[r2SCAN+rVV10] K4P2PdS8 in P-1: closest P–S contact distance = 2.01 angstrom, closest Pd–S contact distance = 2.35 angstrom, closest K–S contact distance = 3.08 angstrom
[DFT (r2SCAN)] KNbS2 in P63/mmc: closest Nb–S contact distance = 2.52 angstrom, closest K–S contact distance = 3.09 angstrom
[DFT (r2SCAN)] Sr2CoN2 in I4/mmm: closest Co–N contact distance = 1.77 angstrom, closest Sr–N contact distance = 2.63 angstrom
[DFT (r2SCAN)] CaN10Si7 in Pc: closest Si–N contact distance = 1.66 angstrom, closest Ca–N contact distance = 2.41 angstrom
[r2SCAN+U] VB2O4 in C2/c: closest B–O contact distance = 1.44 angstrom, closest V–O contact distance = 2.13 angstrom
[r2SCAN+U] CoMnO8P2 in P21/m: closest P–O contact distance = 1.51 angstrom, closest Mn–O contact distance = 1.86 angstrom, closest Co–O contact distance = 1.95 angstrom
[r2SCAN+rVV10] MoS4Se2W2 in P-6m2: closest W–S contact distance = 2.42 angstrom, closest Mo–Se contact distance = 2.51 angstrom
[r2SCAN+rVV10] Ba6N2Te3 in R-3c: closest Ba–N contact distance = 2.71 angstrom, closest Ba–Te contact distance = 3.58 angstrom
[DFT (r2SCAN)] O3Rb2Sn2 in R-3m: closest Sn–O contact distance = 2.05 angstrom, closest Rb–O contact distance = 3.06 angstrom
[r2SCAN+rVV10] ZnIn2SeS3 in P1: closest Zn–S contact distance = 2.34 angstrom, closest Zn–Se contact distance = 2.46 angstrom, closest In–S contact distance = 2.47 angstrom
[DFT (r2SCAN)] CaO3Zr in R3c: closest Zr–O contact distance = 2.05 angstrom, closest Ca–O contact distance = 2.34 angstrom
[DFT (r2SCAN)] BaO6 in C2/c: distance between nearest oxygen atoms = 1.26 angstrom, closest Ba–O contact distance = 2.67 angstrom
[r2SCAN+rVV10] Li2C6H4O8S2·2H2O in P-1: closest H–O contact distance = 0.98 angstrom, closest H–C contact distance = 1.08 angstrom, closest C–O contact distance = 1.36 angstrom, distance between nearest carbon atoms = 1.39 angstrom, closest O–S contact distance = 1.45 angstrom, closest Li–O contact distance = 1.99 angstrom
[DFT (r2SCAN)] BeCdO2 in I-42d: closest Be–O contact distance = 1.66 angstrom, closest Cd–O contact distance = 2.22 angstrom
[DFT (r2SCAN)] GaZr4N3 in P63/mmc: closest Zr–N contact distance = 2.27 angstrom, closest Ga–Zr contact distance = 2.92 angstrom
[DFT (r2SCAN)] MoNNa3O3 in Pmn21: closest Mo–N contact distance = 1.73 angstrom, closest Mo–O contact distance = 1.83 angstrom, closest Na–O contact distance = 2.28 angstrom
[DFT (r2SCAN)] Cu2O10P2U in C2/m: closest P–O contact distance = 1.51 angstrom, closest U–O contact distance = 1.81 angstrom, closest Cu–O contact distance = 1.96 angstrom
[DFT (r2SCAN)] laffittite (AgAsHgS3): closest As–S contact distance = 2.26 angstrom, closest Hg–S contact distance = 2.45 angstrom, closest Ag–S contact distance = 2.51 angstrom
[r2SCAN+rVV10] FP5Sr8 in I-4: closest Sr–F contact distance = 2.95 angstrom, closest Sr–P contact distance = 2.97 angstrom
[r2SCAN+U] FeO8RuSr4 in Cmmm: closest Ru–O contact distance = 1.92 angstrom, closest Fe–O contact distance = 1.99 angstrom, closest Sr–O contact distance = 2.43 angstrom
[DFT (r2SCAN)] Ag4S4Zr in I-42m: closest Zr–S contact distance = 2.43 angstrom, closest Ag–S contact distance = 2.55 angstrom
[r2SCAN+rVV10] CuSe5Sn2Ti in Cmc21: closest Cu–Se contact distance = 2.36 angstrom, closest Ti–Se contact distance = 2.53 angstrom, closest Sn–Se contact distance = 2.68 angstrom
[r2SCAN+U+rVV10] MnPdO4 in C2/m: closest Mn–O contact distance = 1.91 angstrom, closest Pd–O contact distance = 1.99 angstrom
[DFT (r2SCAN)] BaCu2Se2 in I4/mmm: closest Cu–Se contact distance = 2.50 angstrom, closest Ba–Se contact distance = 3.39 angstrom
[DFT (r2SCAN)] CCdFKO3 in P-6c2: closest C–O contact distance = 1.29 angstrom, closest Cd–F contact distance = 2.23 angstrom, closest K–O contact distance = 2.83 angstrom
[r2SCAN+U] Ba3O5V in I4/mcm: closest V–O contact distance = 1.79 angstrom, closest Ba–O contact distance = 2.65 angstrom
[r2SCAN+rVV10] Hg2O4W in C2/c: closest W–O contact distance = 1.76 angstrom, closest Hg–O contact distance = 2.18 angstrom
[DFT (r2SCAN)] AlCo2Si2 in P-3m1: closest Co–Si contact distance = 2.25 angstrom, closest Co–Al contact distance = 2.37 angstrom
[DFT (r2SCAN)] Li2O2 in Pnma: distance between nearest oxygen atoms = 1.51 angstrom, closest Li–O contact distance = 1.97 angstrom
[DFT (r2SCAN)] CSY2 in R-3m: closest Y–C contact distance = 2.53 angstrom, closest Y–S contact distance = 2.83 angstrom
[DFT (r2SCAN)] SrGaGeH in P3m1: closest Ga–H contact distance = 1.73 angstrom, closest Sr–H contact distance = 2.48 angstrom, closest Ga–Ge contact distance = 2.50 angstrom
[r2SCAN+U+rVV10] F6MnSn2 in C2/c: closest Mn–F contact distance = 2.04 angstrom, closest Sn–F contact distance = 2.05 angstrom